Task: estimate the HSE result for the complex formed by a H interstitial defect and Be incorporated on the Al sublattice (H_i–Be_Al) in AlN (aluminum nitride) (charge -1, spin 1/2, about Cs symmetry, nucleus: N with 4 Al at 1.87 to 1.92 Å and 1 H at 2.14 Å, 2.14 Å from the atom with the most spin) (remark: this charge is never the stable one).
Answer: isotropic hyperfine parameter A_iso of ¹⁴N 11.0 MHz, dipolar hyperfine coupling T of ¹⁴N (A∥ = A_iso + 2T) 2.95 MHz, C_Q(¹⁴N) 0.14 MHz, EFG asymmetry parameter η 0.16, atomic spin population (Voronoi partitioning) 0.052 electrons and l = 0 projected spin population in the atom's PAW sphere 0.004 electrons

Task: estimate the HSE result for the complex formed by a B vacancy and Si incorporated on the B sublattice (V_B–Si_B) in BN (boron nitride) (space group F-43m, no. 216) (charge -1, spin 1/2, about Cs symmetry, nucleus: N with 2 B at 1.47 Å and 1 Si at 1.62 Å, 2.64 Å from the atom with the most spin).
Answer: isotropic hyperfine parameter A_iso of ¹⁴N 5.37 MHz, dipolar hyperfine coupling T of ¹⁴N (A∥ = A_iso + 2T) 1.90 MHz, C_Q(¹⁴N) -2.49 MHz, EFG asymmetry parameter η 0.41, atomic spin population (Voronoi partitioning) 0.031 electrons and l = 0 projected spin population in the atom's PAW sphere 0.002 electrons

Q: What does PBEsol on HSE06 geometries give for Mn on Ga's site next to Zn on Ga's site in wurtzite GaN (space group P63mc) (charge 0, spin 3/2, about Cs symmetry, nucleus: N with 1 Mn at 1.81 Å, 2 Ga at 1.97 Å and 1 Zn at 2.13 Å, 1.81 Å from the atom with the most spin)?
A: The isotropic hyperfine parameter A_iso of ¹⁴N is -2.30 MHz, the dipolar hyperfine coupling T of ¹⁴N (A∥ = A_iso + 2T) is -1.25 MHz, the C_Q(¹⁴N) is 0.81 MHz and the atomic spin population (Voronoi partitioning) is -0.007 electrons.

Q: What does HSE give for Pd on Si's site in beta-Si3N4 (space group P63/m) (charge 0, spin 1, about C1 symmetry, nucleus: N with 2 Si at 1.72 to 1.73 Å and 1 Pd at 1.98 Å, 1.98 Å from the atom with the most spin) (remark: the ground state is unsure)?
A: The isotropic hyperfine parameter A_iso of ¹⁴N is 7.19 MHz, the dipolar hyperfine coupling T of ¹⁴N (A∥ = A_iso + 2T) is 3.32 MHz, the atomic spin population (Voronoi partitioning) is 0.134 electrons, the l = 0 projected spin population in the atom's PAW sphere is 0.006 electrons and the l = 1 component of the spin population in the atom's PAW sphere is 0.090 electrons.

Q: What does HSE give for vanadium (V, which isn't a vacancy) on Si's site in Si2N2O (space group Cmc21) (charge -2, spin 3/2, about C1 symmetry, nucleus: N with 2 Si at 1.65 Å and 1 V at 2.05 Å, 2.05 Å from the atom with the most spin)?
A: The isotropic hyperfine parameter A_iso of ¹⁴N is -3.23 MHz, the dipolar hyperfine coupling T of ¹⁴N (A∥ = A_iso + 2T) is 0.29 MHz, the C_Q(¹⁴N) is 1.28 MHz, the EFG asymmetry parameter η is 0.71, the atomic spin population (Voronoi partitioning) is 0.057 electrons and the l = 0 projected spin population in the atom's PAW sphere is -0.003 electrons.

Task: estimate the DD-PBE0 on HSE06 geometries result for the complex formed by N incorporated on the O sublattice and Mg incorporated on the Al sublattice (N_O–Mg_Al) in α-aluminium oxide (charge +3, spin 1/2, about C1 symmetry, nucleus: N with 2 O at 1.34 to 1.35 Å and 1 Mg at 2.11 Å, part of the defect and with the most spin).
Answer: isotropic hyperfine parameter A_iso of ¹⁴N 45.4 MHz, dipolar hyperfine coupling T of ¹⁴N (A∥ = A_iso + 2T) 41.5 MHz, C_Q(¹⁴N) 4.79 MHz and atomic spin population (Voronoi partitioning) 0.672 electrons